We ran r2SCAN meta-GGA on Na2Ta2(P2O7)3 [P63/m, #176] and found that its effective hole mass parallel to the ab plane is 4.4 m_e and its effective mass of holes in the c direction is 31 m_e.
When ScZrCr4 [I-4m2] is calculated with r2SCAN meta-GGA, the imaginary part of the interband dielectric function at 0.5 eV is 52, the imaginary part of the interband dielectric function at 0.75 eV is 45, the imaginary part of the interband dielectric function at 1 eV is 34, the imaginary part of the interband dielectric function at 1.25 eV is 24, the imaginary part of the interband dielectric function at 1.5 eV is 22 and the imaginary part of the interband dielectric function at 2 eV is 22.